## Ta2CoOsIr4 in P4/mmm
r2SCAN results
net magnetization: 0.00 μB per atom

## TlAcTe2 in Fm-3m
r2SCAN+rVV10 results
net magnetization: 0.00 μB per atom

## Li2Sr4Mg6N7 in P3m1
r2SCAN+rVV10 results
net magnetization: 0.00 μB per atom

## ZnMnF4 in Cmmm
r2SCAN+U results
net magnetization: 0.00 μB per atom

## CrO2Cl2 in Fdd2
PBE results
net magnetization: 0.00 μB per atom

## LiAuSe4 in P21/m
r2SCAN+rVV10 results
net magnetization: 0.00 μB per atom

## In2HfWO8 in P2
r2SCANh results
net magnetization: 0.00 μB per atom

## ZrTi2N3I3 in Pmm2
PBE results
net magnetization: 0.00 μB per atom

## Hf3ZrOs4 in I4/mmm
r2SCAN results
net magnetization: 0.00 μB per atom

## YP5 in P21/m
r2SCAN+rVV10 results
net magnetization: 0.00 μB per atom

## Gd3TlB4 in P-6m2
r2SCAN results
net magnetization: 2.84 μB per atom

## SrNi2Ga3 in P6/mmm
r2SCAN results
net magnetization: 0.00 μB per atom